First-principles data

TiHfSrBaO6 in #129, -2.25% isotropic strain within the (001) plane
functional: DFT (PBEsol)
remark: doubtful
conduction-band effective mass: 0.61 m₀

aluminum molybdenum oxide (Al2MoO6) in #162
functional: PET-OMat-S (machine-learned potential)
modulus of rigidity (Hill average): 159.1 GPa
E_Hill: 386.9 GPa
elastic constant C11: 418.9 GPa
elastic constant C12: 130.1 GPa
elastic constant C13: 139.8 GPa
elastic constant C33: 386.3 GPa

SnSiO4 in C2221, +1.6% uniaxial strain along [100]
functional: DFT (PBE)
lattice parameter along the a axis: 7.552 Å
unit-cell edge length b: 7.407 Å
lattice constant c: 7.554 Å
crystallographic density Dx: 3.313 g/cc
mean nearest-neighbour distance: 1.693 Å
minimum distance from Si to its nearest neighbors: 1.640 Å

cobalt nickel silicide (CoNi3Si4) in #146, uniaxial strain ε = -1% along [0001]
functional: DFT (PBEsol)
density of states within about 0.2 eV of the Fermi energy: 0.270 states/eV per atom
strain energy Es: 0.777 meV/atom
σ (uniaxial, tension positive): -2.415 GPa